Simulation summary

PET-MAD (a learned potential) run on Mo Σ13(510) GB with interstitial C at site 1 and substitutional C at the small-volume site finished: GB segregation energy E_seg per defect = -1.33 eV, specific grain-boundary energy = 0 J/m², excess volume Vex = 0.727 angstrom
PET-MAD (a learned potential) run on Cu Σ5(310) GB with interstitial C (site 1) and substitutional O (large-volume site) finished: GB segregation energy E_seg per defect = -0.6 eV, specific grain-boundary energy = -0.0100 J/m², excess volume Vex = 1.40 angstrom